Calculated properties

Task: estimate the r²SCAN result for In2GaAlP4 (Cm).
Answer: V/N 22.9 Å³ per atom